First-principles data

Formula	Space group	System	Method	Remark	Total spin magnetic moment of the cell [μ_B]	Largest single-site spin moment (m_max) [μ_B]
Zr3Si3N8	R3, No. 146	O replacing N (ON) (next to 3 Zr), 1 out of 16	DFT (r2SCAN)	doubtful: the moment doesn't fit the electron count, so bands are partly filled on this k-mesh	0.851	0.089